Calculated properties

At the DFT (r2SCAN) level, monoclinic Li2PaTaO6 [P21/c] shows a mean electron effective mass of 8.60 m_e.